First-principles data

harmonic transition-state theory on RPBE//rev-vdW-DF2 gives the reaction Ru(CH3C(CH)CHC(CH2)CH3)* → Ru* + CH3C(CH)CHC(CH2)CH3* on Ru(0001) a log10 of the forward rate constant in s⁻¹ (200 °C) of 4.9, a log10 of the forward rate constant in s⁻¹ (300 °C) of 6.1, a log10 of the forward rate constant in s⁻¹ (400 °C) of 7.1 and a log10 of the backward rate constant in s⁻¹ (300 °C, per site at unit coverages) of 4.8.
rev-vdW-DF2//r2SCAN+rVV10 predicts that the reaction O-H* + RuCpEt(CO)2 → O-Ru(C5H5)(CO)2* + C2H6 (RuCpEt(CO)2 = dicarbonyl(cyclopentadienyl)(ethyl)ruthenium) at a full inhibitor layer of bis(dimethylamino)dimethylsilane (bound by SiMe2(NMe2)2 + H* → SiC4H12N* + C2H7N; 0.7 per nm²) on methyl-terminated amorphous SiO2 with residual OH (2.8 Si-CH3 and 1.4 OH per nm²), a model of SiOCH (1.45 nm² cell) (remark: not checked against measurements; an unconfirmed saddle; one patch of a glass that a learned potential made; the slab may have a lower form) has a transition-state energy (relative to the separated reactants) of 1.63 eV, an activation barrier (from the adsorbed state) of 2.23 eV and a shift of the transition-state energy by the inhibitor (inhibited less uninhibited surface, each at its best site) of 0.79 eV.
r2SCAN-D4//ωB97X-D3(BJ) predicts that the gas-phase dissociative ionization e⁻ + SbOCl3 → SbCl3 + O⁺ + 2 e⁻ (remark: not checked against measurements) has a thermochemical threshold energy at 0 K of 16.08 eV.
PBE0-D3(BJ)//ωB97X-D3(BJ) predicts that the gas-phase dissociation Al(CH2Ph)Cl2 → Al(CH2Ph)Cl + Cl (remark: not checked against measurements) has a bond dissociation energy at 0 K of 4.93 eV.
ωB97M-V//PBE0-D3(BJ) gives the gas-phase reaction BMe(NMe2)2 → B(NMe2)2 + Me (remark: not checked against measurements) a bond dissociation enthalpy at 298 K of 429.2 kJ/mol, a Gibbs energy of reaction at 298 K and 1 bar of 380 kJ/mol, a Gibbs energy of reaction at 500 K and 1 bar of 346 kJ/mol and a Gibbs energy of reaction at 700 K and 1 bar of 312 kJ/mol.
harmonic transition-state theory on RPBE//rev-vdW-DF2 predicts that CH3N* -> CH3* + N* on δ-Ni2Si(100) with Ni termination, in the b < a < c setting has a log10 of the forward rate constant in s⁻¹ (200 °C) of -2.9, a log10 of the forward rate constant in s⁻¹ (300 °C) of -0.1, a log10 of the forward rate constant in s⁻¹ (400 °C) of 1.9 and a log10 of the backward rate constant in s⁻¹ (300 °C, per site at unit coverages) of 4.1.
one-shot HSE06 on r2SCAN+rVV10 orbitals and geometries predicts that a free-standing (110) film of 5 cation layers cut from polar orthorhombic (Pmn21) HfO2 (indexed on a 3.4 × 5.1 × 3.8 Å cell, at -1.5% biaxial strain, bare) (remark: this method missed its lab check; the k-mesh can miss a band edge) has an ionisation energy (from the bulk band edge, mean of both faces) of 8.07 eV.
PBEsol on HSE06 geometries gives a B substitutional on Ge (B_Ge) in alpha-quartz GeO2 (charge 0, spin 1/2, about C1 symmetry, nucleus: Ge with 4 O at 1.73 to 1.78 Å, 1.78 Å from the atom with the most spin) (remark: the isotropic part lacks core polarization) an isotropic ⁷³Ge hyperfine coupling a of 24.1 MHz and an axial ⁷³Ge hyperfine coupling b (A∥ = a + 2b) of 0.38 MHz.
r2SCAN ΔSCF predicts that the Sn-Li pair (Sn_In–Li_Zn) in InGaZnO4 (P2/m) (Ga and Zn ordered in rows, charge 0, on the In site with 6 O at 2.17 to 2.23 Å, atom: Li with 5 O at 1.96 to 2.42 Å, part of the defect) (remark: such values missed their lab check, which had only other elements) has a core-level Li 1s binding-energy shift (relative to Li on Zn's site at charge -1) of 0.34 eV, an initial-state part of the Li 1s shift (relative to Li on Zn's site at charge -1) of 0.33 eV and a final-state (screening) part of the Li 1s shift (relative to Li on Zn's site at charge -1) of 0.01 eV.
DFT-HSE06 gives carbon ad-atom on a single freestanding sheet of 2H-phase WSe2 (remark: the same atoms are lower as another defect; such sites, shapes and spins missed their lab check) a distance from the C atom to its nearest neighbour, Se (charge -1) of 1.92 Å and a Bader charge of the C atom (charge -1) of -0.90 e.
DFT-HSE06 gives V_O–H complex near the a-HfO2/a-InGaZn4O7 interface (1.8 Å into the amorphous InGaZn4O7 from interface 1) (remark: one site in one model; the passivant doesn't stay bonded at the defect) a net spin moment (charge state +1) of 0.00 μB, a length of the H atom's shortest bond, to O (charge state +1) of 1.014 Å and an intrinsic atomic orbital (IAO) charge of the H atom (charge state +1) of 0.34 e.
r2SCAN+rVV10 predicts that Hf0.5Zr0.5O2:Ca (3.12 cat%) in the monoclinic P21/c phase with compensating V_O on 1.56% of sites (clamped to the polar phase's (001) plane at -1% biaxial strain, in its own lowest orientation, one quasi-random Zr16Hf15CaO63 cell) (remark: not checked against measurements) has an energy relative to the polar Pca21 film of -22.7 meV per formula unit.
PBEsol ΔSCF on HSE06 geometries predicts that a Si atom (bonded to 3 N at 1.79 to 2.07 Å; 3.5 Å from the defect's centre; 6.2 Å into the amorphous Si3N4 from the interface) at an N vacancy (charge -3; 4.6 Å into the amorphous Si3N4 from the interface) in a stack of SiO2 film on Si3N4 (remark: atoms' shifts narrowly missed their lab check; one small model of the interface; atoms move off their sites; the frozen core made Si's shifts 12% too large in test molecules) has a final-state (screening) part of the Si 2p shift (relative to the same atom without the defect) of -0.22 eV.
vdW-DF2 predicts that adsorbed AlCl3 on bare Ni(100) (coverage 1.04 per nm², intact) (remark: at best metastable, as a reacted form is lower in r2SCAN+rVV10) has a shortest bond from adsorbate Al to surface Ni of 2.37 Å.
DFT-r2SCAN gives mode I cleavage on (10-10) in Zn (P6_3/mmc) (cut between atomic planes 1.51 Å apart) a traction (at a rigid opening of 0.15 Å) of 9.30 GPa, a traction (at a rigid opening of 0.3 Å) of 13.7 GPa, a traction (at a rigid opening of 0.45 Å) of 15.5 GPa, a traction (at a rigid opening of 0.53 Å) of 15.8 GPa, a traction (at a rigid opening of 0.6 Å) of 15.4 GPa and a traction (at a rigid opening of 0.8 Å) of 12.6 GPa.
PBE0-D3(BJ)//ωB97X-D3(BJ) gives gaseous RuCl2(CO)4 (name: tetracarbonyldichlororuthenium) (remark: not checked against measurements) a vertical ionization energy of 9.43 eV, an adiabatic ionization energy of 9.09 eV, a vertical electron affinity of 0.95 eV, an adiabatic electron affinity (the anion is in loosely held pieces) of 1.74 eV and an anion vertical detachment energy (the anion is in loosely held pieces) of 3.26 eV.
DFT-r2SCAN gives a random substitutional Al0.917Zn0.083 alloy with the fcc structure a lattice constant a of 3.987 Å, a mean Al-Al bond length of 2.821 Å, a mean Al-Zn bond length of 2.810 Å and a mean Zn-Zn bond length of 2.819 Å.
DFT-HSE06 gives an O vacancy near the interface of monoclinic HfO2(001) on amorphous SiO2 (0.5 Å into the monoclinic HfO2 from interface 2, at a site bonded to 2 Hf + 1 Si) (remark: one site in one model; includes a wider rearrangement of the stack; this method missed its lab check) a transition level above valence band of monoclinic HfO2 (+2/+1) of 3.20 eV, a transition level below conduction band of monoclinic HfO2 (+2/+1) of 2.48 eV, a transition level above valence band of amorphous SiO2 (+2/+1) of 3.81 eV, a transition level below conduction band of amorphous SiO2 (+2/+1) of 3.66 eV, a transition level above valence band of monoclinic HfO2 (+1/0) of 3.34 eV and a transition level below conduction band of monoclinic HfO2 (+1/0) of 2.34 eV.
scalar-relativistic r2SCAN gives an isolated P⁰–Re⁰ atom pair (lowest electronic state found, spin-unrestricted) an expectation value of S² (2 Å apart) of 2.21.
optB88-vdW//rev-vdW-DF2 predicts that the reaction step from RhF6* and BH2* to RhF5* and BH2F* on the Rh(111) facet (remark: this method puts whole depositions too far uphill) has a reaction energy (each species adsorbed separately) of -0.69 eV.
r2SCAN+rVV10 gives polar orthorhombic (Pca21) HfO2 with Si on 6.25% of the cation sites ((001) film at -1% biaxial strain, one quasi-random Hf30Si2O64 cell, uniform polarization reversal with oxygen crossing the cation planes, through Pbcm) (remark: this method missed its lab check; real films switch at far lower fields) an intrinsic coercive field from the path's steepest slope (forward) of 25.6 MV/cm and an intrinsic coercive field from the path's steepest slope (backward) of 22.2 MV/cm.
DFT-r2SCAN predicts that YCo2Si2 (I4/mmm) (remark: not checked against measurements) has a Fermi surface area summed over both spins of 20.5 Å⁻², a mean Fermi velocity of 5.08 ×10⁵ m/s and a density of states at the Fermi level of 0.420 states/(eV atom).
DD-PBE0 on HSE06 geometries predicts that a Cu substitutional on Ti (Cu_Ti) in anatase (TiO2) (charge +1, spin 2, about Cs symmetry, nucleus: O with 2 Ti at 1.92 Å and 1 Cu at 1.96 Å, 1.96 Å from the atom with the most spin) (remark: a lower, rearranged state exists; the sign means little, as η is near 1) has a quadrupole coupling eQVzz/h of ¹⁷O of -4.12 MHz.
ωB97X-D3(BJ) gives gaseous TiCl(OMe)⁺ (doublet, cation of: chloro(methoxo)titanium) a Hirshfeld charge on the Ti atom of 1.03 e, a Hirshfeld charge on the Cl atom of -0.08 e, a Hirshfeld charge on the methoxo ligand of 0.05 e, a Hirshfeld spin population on the Ti atom of 1.02, a Hirshfeld spin population on the Cl atom of 0.01 and a Hirshfeld spin population on the methoxo ligand of -0.02.
r2SCAN ΔSCF on r2SCAN+rVV10 geometries predicts that a C atom (bonded to H and 2 C, and to Ni of the surface; one of 2 alike) of intact adsorbed MgCp2 on bare NiSi (010) substrate (Pnma axes, b < a, c) (coverage 0.89 per nm²) (remark: not checked against measurements; the thin slab distorts; the surface is metastable, as it has a lower form; partly dissociated, with a bond stretched by over 18%; at best metastable, as a reacted form is lower) has a core-level C 1s binding-energy shift (relative to C bonded to H, 2 C and Mg in gaseous MgCp2, after adding the adsorbate-free surface's work function) of -1.03 eV, an initial-state part of the C 1s shift (relative to C bonded to H, 2 C and Mg in gaseous MgCp2, after adding the adsorbate-free surface's work function) of 1.61 eV and a final-state (screening) part of the C 1s shift (relative to C bonded to H, 2 C and Mg in gaseous MgCp2, after adding the adsorbate-free surface's work function) of -2.64 eV.
DFT-r2SCAN predicts that the 18 In atoms in amorphous indium zinc oxide with an atomic In:Zn ratio of 1:3 (defect-free, quenched sample 1) (remark: not checked against measurements; a learned potential made the glass) has a standard deviation over atoms of the initial-state In 1s shift of 0.24 eV, a lowest initial-state In 1s binding-energy shift (relative to their mean) of -0.58 eV and a highest initial-state In 1s binding-energy shift (relative to their mean) of 0.31 eV.
DFT-r2SCAN predicts that a substrate-free layer, 0.23 nm thick, parallel to the (110) plane of MoSi2 (I4/mmm) (1 atomic layer, 300 K, current along [1-10]) (remark: not checked against measurements; magnetic here, unlike the bulk, perhaps spuriously) has a ballistic conductance per width (Fermi level shifted by -0.2 eV) of 4.47 G₀/nm, a ballistic conductance per width (Fermi level shifted by -0.1 eV) of 4.61 G₀/nm, a ballistic conductance per width (Fermi level shifted by +0.1 eV) of 5.13 G₀/nm and a ballistic conductance per width (Fermi level shifted by +0.2 eV) of 4.89 G₀/nm.
transition-state theory on optB88-vdW//r2SCAN+rVV10 predicts that the reaction Ru(EtCp)2 → Ru(EtCp)* + EtCp* (Ru(EtCp)2 = bis(ethylcyclopentadienyl)ruthenium) at a full inhibitor layer of benzenethiol (bound by PhSH → C6H5S* + ½ H2; 5.4 per nm²), less one molecule per cell, on bare Cu(111) slab (1.48 nm² cell, gas at 10 Pa) (remark: not checked against measurements; a surface atom is drawn up, over an unknown barrier; from a constrained structure, not a true saddle; with estimated vibrations) has a log10 of the rate constant of the reaction from the adsorbed state in s⁻¹ (250 °C) of -18.8.
r2SCAN with HSE06 band edges predicts that the Cl interstitial (Cl_i) in cubic Y2O3 (with the pure elements as reservoirs) (remark: a lower state may be missing; the guest may have taken a host atom's site; not checked against measurements) has a formation energy with Fermi level in mid gap of 0.70 eV and a most stable charge with Fermi level in mid gap of -1 e.
DFT-r2SCAN predicts that Pca2₁ Hf0.5Zr0.5O2 with 6.25% Sc on cation sites, compensated by vacancies on 1.56% of O sites ((001) film at +3% biaxial strain, one quasi-random Hf15Zr15Sc2O63 cell, single domain, axis 1 the long one and 3 along the polarization as counted from fluorite) (remark: not checked against measurements) has a piezoelectric constant d33,f of a clamped film (along its normal) of -7.35 pm/V.
RPBE-D3//r2SCAN+rVV10 gives MoCl5 adsorbed on fluorinated α-Al2O3(0001), with 15.3 bridging F per nm² (coverage 0.73 per nm², intact) (remark: not checked against measurements) an adsorption energy (negative if bound) of -0.41 eV.
PBE0-D3(BJ)//ωB97X-D3(BJ) predicts that the ionizing electron–AlH3(CO) collision in the gas phase that yields the AlH3 cation, a neutral CO fragment and 2 free electrons (remark: not checked against measurements) has a thermochemical threshold energy at 0 K of 10.75 eV.